Task: estimate the LAK on r2SCAN geometries result for a Zn atom (bonded to 4 O at 1.95 to 2.02 Å) in a-InGaZnO4 obtained at a quenching rate of 270 K ps⁻¹ (pristine structure from quench run 3) (remark: such values missed their lab check; a learned potential made the glass).
Answer: quadrupole coupling C_Q of ⁶⁷Zn -21.5 MHz